Computed values

Calculations on YSc2Hf3C5N (space group P1) with TM (remark: doubtful: it includes the strain energy of another functional's geometry) yield an YSc2Hf3N6–YSc2Hf3C6 mixing energy (C2/m endmembers as reference) of -35.90 meV atom⁻¹. Calculations on zinc incorporated on the silicon sublattice in CsCl-type FeSi (1 of 16 replaced) with OFR2 (remark: doubtful: it includes the strain energy of another functional's geometry) yield a ΔE_sub of 0.59 eV. Calculations on BaO6V2 (space group C2/m, monoclinic) with PET-OMAD-S (machine-learned potential) yield a mean atomic volume of 17.9 Å³/atom. Calculations on MnSn2 (space group I4/mcm) with DFT (r2SCAN) yield a density of states within about 0.4 eV of the Fermi energy of 0.587 states/eV per atom, a degree of spin polarisation around EF of -36.05 % and a maximum local spin moment of 3.772 Bohr magnetons. Experimentally, MnSn2 (I4/mcm) has an ordered moment of 2.33 μB (tetragonal, for Mn, 4.2 K). With OFR2, we obtain for RuCo4Ni2 (space group I4mm) a density of states within about 0.2 eV of the Fermi energy of 1.173 states/eV per atom, a degree of spin polarisation around EF of -52.26 % and a maximum local spin moment of 1.756 Bohr magnetons. Calculations on As substituting for Te in InGaSTe (space group P-6m2) (1 in 8) with MACE-MPA-0+D3(BJ) (machine-learned potential) yield a ΔE_sub of 0.79 eV. With r2SCAN+SOC, we obtain for Ru5V3 (space group Pbam, orthorhombic) a mean atomic volume of 13.5 Å³/atom. Calculations on bismuth incorporated on the calcium sublattice in CaCuSTe2Y (space group Cmcm, orthorhombic) (1 of 6 replaced) with DFT-PBEsol yield a calculated widest DOS gap near the Fermi level EF of 0.308 eV and a calculated energy separation between the highest filled and lowest empty states of 0.000 eV. With DFT (r2SCAN), we obtain for lead incorporated on the aluminum sublattice in AlNiTh (space group P31m, trigonal) (1 of 9 replaced) a lattice parameter along the a axis of 7.086 Å, a c-axis lattice parameter of 4.088 Å, an average distance from the dopant site to its 6 nearest neighbors of 2.860 Å and a per-atom volume change ΔV/V0 of 1.913 %. Calculations on Bi substituting for Cu in Ba2CuO3 (space group Immm) (1 in 5) with r2SCAN+D4 (remark: doubtful: the average over energy may be far from the value at the Fermi level itself, and can even change the other way) yield a density of states within about 0.4 eV of the Fermi energy of 0.141 states/eV per atom. With DFT (r2SCAN), we obtain for AlHg2KS4 (space group I222, orthorhombic) a mean atomic volume of 26.1 Å³/atom. Calculations on Fe4Ge2Yb (space group P42/mnm, tetragonal) with DFT-PBEsol yield a ΔHf of -0.30 eV/atom. Calculations on Ni substituting for Co in V6RuCo (space group Pm-3) (1 in 4) with MS-PBEl (remark: doubtful: it includes the strain energy of another functional's geometry) yield a ΔE_sub of 0.05 eV. Calculations on In3ScZr2 (space group Cmmm, orthorhombic) with HSE12+SOC yield a density of states within about 0.2 eV of the Fermi energy of 0.582 states/eV per atom. With DFT (r2SCAN), we obtain for a neutral iridium-on-tin antisite in Ir4Sn4Sr3 (space group I-42m, tetragonal) (calculated in a cell of 33 atoms) a density of states within about 0.4 eV of the Fermi energy of 0.429 states/eV per atom. Calculations on the FePt2(001) surface (space group I4/mmm, tetragonal) (film thickness 11.3 Å) with rVV10 yield a magnetic moment per atom of 1.23 μB/atom.